Simulation summary

monoclinic La2Cr2C3 [C2/m], neutral lanthanum vacancy defect, simulation box of 28 atoms; PBEsol; electronic density of states near the Fermi level (within about 0.4 eV) 0.597 states/eV per atom